Simulation summary

With r2SCAN meta-GGA, we obtain for BaPtSn₃ (I4mm, tetragonal) a resistivity at 300 K of 22.0 μΩ cm.